Simulation summary

otherwise H-covered Si(110), band of the Si-Cl stretch of Cl bonded to Si (one mode per cell) at the reacting site before the step SiH2Cl* → SiH* + HCl(g) (at two bonded surface atoms (Ge-SiH2Cl and Ge-H)), 1.3 nm² cell / r²SCAN+rVV10 / mean length of the stretching bonds 2.065 Å / Cartesian force constant between the bond's two atoms (along the bond) 14.3 eV/Å²
amorphous SiO₂ with 4.1 OH/nm², band of the antisymmetric Si-O stretch of O bonded to two Si (one mode per cell) at the reacting site after the step O-H* + SiMe3Cl → O-SiMe2Cl* + CH4, cell covering 1.5 square nanometres / r²SCAN+rVV10 (remark: one small patch, and a learned potential made the glass; the product may have lower forms) / mean length of the stretching bonds 1.615 Å / Cartesian force constant between the bond's two atoms (along the bond) 26.6 eV/Å²